DFT results

crystal  space group  system  theory  remark  formation energy [eV]
YNiGe  Pnma  neutral Ge vacancy, 24-atom cell, from the pure elements  r²SCAN+rVV10  -  3.13
MgTa₃Fe₈  Cm  neutral O interstitial defect (Oᵢ), supercell size: 36 atoms, reference: pure elements  DFT-PBEsol  doubtful: the cell isn't fully relaxed  -1.13
AuCu3Sn2Bi2  P3m1  neutral Bi vacancy (next to 3 Au and 3 Cu), 32-atom cell, from the pure elements  r²SCAN+SOC  doubtful: it includes the strain energy of another functional's geometry  0.82
Ag₂FeGeSe₄  Pmn2₁  neutral Ge interstitial (Geᵢ), supercell size: 32 atoms, reference: pure elements  hybrid DFT (HSE06)  doubtful: it includes the strain energy of another functional's geometry  2.68
Y₁₀Ga₃As₃  P-62m  neutral vacancy on the As sublattice (VAs), supercell size: 32 atoms, reference: pure elements  DFT (r2SCAN)  -  4.61
Mg₈Rh₂Au  P-1  neutral H interstitial defect (Hᵢ), supercell size: 33 atoms, reference: pure elements  BEEF-vdW  doubtful: it includes the strain energy of another functional's geometry  0.12
ScPdIn₅  P4/mmm  neutral O interstitial defect (Oᵢ), supercell size: 28 atoms, reference: pure elements  DFT (r2SCAN)  -  -2.37
Ti₇Al₆  R-3m  neutral vacancy on the Ti sublattice (VTi) (15-fold site), supercell size: 52 atoms, chemical potential limit: Al-rich  hybrid DFT (HSE06)  doubtful: it includes the strain energy of another functional's geometry  3.36